Calculated properties

With r2SCAN on r2SCAN+rVV10 geometries, we obtain for a surface O atom (bonded to H and Al, and to Hf of the adsorbate; donating an H bond to O; 0.1 Å above the adsorbate-free surface's top heavy atom) beside reacted Hf(NMe2)4 (turned into C8H26HfN4 (with H2 from the slab, on O)) on AlN(0001) surface with 3/4 of the topmost Al atoms terminated by OH and the remaining 1/4 by H2O (surface coverage 1.00 nm⁻²) (remark: the slab has an unscreened polarization field; the surface is metastable, as it has a lower form; other products may be lower) an initial-state Bader charge of O (no core hole) of -1.47 e and an atoms-in-molecules (AIM) charge on O with the core vacancy present and its charge counted of -0.89 e. With PW6B95-D3(BJ)//ωB97X-D3(BJ), we obtain for the gas-phase abstraction reaction of Hf(CH3O)4 with OH to give Hf(CH3O)3(HCHO) and H2O (remark: the same calculation in ωB97M-V missed its lab check on transition metals' reaction enthalpies) a heat of reaction ΔH at 298 K of -98.9 kJ mol⁻¹.